Calculated properties

At the RPBE level, a free-standing 2D crystal of Cd3ZnF8 shows an electron effective mass of 0.57 m_e.

At the PBE+U level, cubic YCu2Lu (Fm-3m) shows a density of states within about 0.2 eV of the Fermi level of 0.535 states/eV per atom and a mean Fermi velocity of 5.201 10⁵ m/s.